Calculated properties

According to DFT (r2SCAN), the Cu3Se2/diamond (111) interface has an areal energy density of the interface of 3.36 J/m2.

At the r²SCAN+rVV10 level, C2/m CoGe (110)/I4/mcm CuAl2 (110) shows a work of separation per unit area of 3.44 J/m2, a shortest interatomic distance across the interface of 2.26 angstrom and a work function difference (CoGe minus CuAl2) of 0.37 eV.

At the r²SCAN+rVV10 level, I41md NbP (103)/R-3 MgTiO3 (10-14) (remark: this method failed a lab check: work of separation) shows a work of separation per unit area of 1.07 J/m2.

According to r²SCAN+rVV10, Pnnm NiSb2 (010)/I41/amd SrCu2O2 (100) has a shortest interatomic distance across the interface of 2.19 angstrom and an interface dipole of 1.32 eV.

At the r²SCAN+rVV10 level, P-3m1 Zr5Te6 (11-20)/I-42d SiO2 (110) shows a shortest interatomic distance across the interface of 1.93 angstrom.

According to r²SCAN with HSE06 band edges, the NbB2/InP (110) interface (remark: this method failed a lab check: a barrier's change between two contacts on one III–V crystal; this method failed a lab check: a barrier's change between two nitrides or other such compounds on Si or Ge) has an electron injection barrier of 0.31 eV and a hole injection barrier of 1.03 eV.

At the r²SCAN+rVV10 level, the NiAl (110)/Mo5Si3 (101) interface shows an interface separation energy of 3.44 J/m2, an effective work of adhesion min(W_sep, 2γ_metal) of 3.44 J/m2, an equilibrium wetting angle θeq of 44 degrees and an interfacial distance of 1.80 angstrom.

According to r²SCAN+rVV10, Pnma Bi2S3 (100)/F-43m BeSe (100) has a work of separation per unit area of 0.49 J/m2, a shortest interatomic distance across the interface of 2.01 angstrom and an interface dipole of -1.26 eV.

At the hybrid DFT (HSE06) level, the F-43m CuCl (110)/P-4m2 Ga2AsP (100) [zincblende (110)] heterojunction (remark: this method missed its lab check) shows a barrier height for holes going from CuCl to Ga2AsP of -0.28 eV and a barrier height for electrons going from Ga2AsP to CuCl of 0.31 eV.

At the HSE06 with r²SCAN's spin-orbit shift level, a Sb2Te3/ZrSe3 heterobilayer shows a computed energy gap of ZrSe3 of 1.222 eV and a computed energy gap of Sb2Te3 of 0.718 eV.

At the r²SCAN+rVV10 level, Cmcm BaPdS2(110) on I-42d AgAlSe2(110) shows a work of separation per unit area of 0.62 J/m2, a shortest interatomic distance across the interface of 2.31 angstrom and an interface dipole of -1.98 eV.

According to r²SCAN+rVV10, Pnma Ca2Sn(100) on P63mc GaN(10-10) has a work of separation per unit area of 1.68 J/m2, a shortest interatomic distance across the interface of 2.33 angstrom and an interface dipole of -1.52 eV.

At the r²SCAN+rVV10 level, the Pt (111)/baddeleyite-type ZrO2 (−111) interface (remark: this method failed a lab check: a work of adhesion's change between two substrates) shows an interface separation energy of 1.25 J/m2, an effective work of adhesion min(W_sep, 2γ_metal) of 1.25 J/m2 and an equilibrium wetting angle θeq of 114 degrees.

According to r²SCAN+rVV10, Fd-3m ZnGa2O4 (100)/I41/amd Mo2N (001) (remark: an idealized interface; this method failed its lab check) has an inverse areal capacitance of the interface with ions held fixed of 0.9 m²/F and an extra SiO₂-equivalent thickness with electronic screening only of 0.3 angstrom.

According to r²SCAN+rVV10, Fm-3m LaMg3 (110)/Pm-3m PrB6 (111) has a work of separation per unit area of 1.72 J/m2, a shortest interatomic distance across the interface of 2.39 angstrom and a work function difference (LaMg3 minus PrB6) of -0.36 eV.

At the r²SCAN+rVV10 level, P213 CoSi (110)/C2/m CuNbO3 (110) shows a shortest interatomic distance across the interface of 1.68 angstrom and an interface dipole of 0.18 eV.

According to r²SCAN+rVV10, Cmc21 Cs2S3 (110)/P21/c Ba3P14 (011) has a work of separation per unit area of 0.38 J/m2, a shortest interatomic distance across the interface of 3.05 angstrom and an interface dipole of -1.00 eV.

According to r²SCAN+rVV10, Ag(111) on SiC(10−10) (4H structure) has an interfacial distance of 1.83 angstrom.

According to r²SCAN+rVV10 with HSE06 band edges, P63/mmc Hf (0001) on P4/nmm ThOTe (001) (remark: this method failed a lab check: a barrier's change between two metals on one substrate) has an electron injection barrier of -0.26 eV and a hole injection barrier of 0.81 eV.

At the r²SCAN+rVV10 level, I41/amd WB (001)/R-3m Ba3Nb2O8 (0001) (remark: this method failed a lab check: work of separation) shows a work of separation per unit area of 0.38 J/m2.

At the r²SCAN+rVV10 with HSE06 band edges level, Fm-3m InTe (110) on R-3m RbHoO2 (10-14) (remark: this method failed a lab check: a barrier's change between two metals on one substrate; 4f levels left out) shows an electron injection barrier of 2.96 eV and a hole injection barrier of 2.10 eV.

According to r²SCAN+rVV10 with HSE06 band edges, the P2/c YTaO4 (11-1)/P21/c HfO2 (11-1) heterojunction has a barrier height for holes going from YTaO4 to HfO2 of -0.44 eV and a barrier height for electrons going from HfO2 to YTaO4 of -0.48 eV.

According to DFT (r2SCAN), the single-layer WSe2–a-Nd2Ti2O7 interface (remark: a learned potential made the glass; this method failed its lab check) has an insulator mass density ρ of 5.272 g/cm^3 and a gate dielectric optical permittivity ε_opt of 4.298.

At the r²SCAN+rVV10 level, Fm-3m TiN (100)/I4/mmm Ba4As2O (001) shows a shortest interatomic distance across the interface of 2.61 angstrom and an interface dipole of 0.83 eV.